Simulation summary

The (001) surface plane of calcium pyroselenite (C2/c, No. 15) (8.0 Å film) was studied in DFT-HSE06, where its surface energy γ equals 0.20 J/m2. A neutral Ag vacancy (site 2 of 3) in AlAg₂Pd₃ (C2/m, No. 12) (36-atom cell, from the pure elements) was studied in PET-MAD-S 1.6 (machine-learned potential), where its defect formation enthalpy ΔHf equals 0.37 eV. Ag₂Ca₃F₈ (P2/m, No. 10) was studied in PET-MAD-S 1.6 (machine-learned potential), where its formation energy from the elements equals -3.20 eV atom⁻¹. Within DFT-r2SCAN, the (101̄0) surface plane of ZnTi₃N (P6₃/mmc, No. 194) (19.6 Å film) is found to have a WF of 4.36 eV.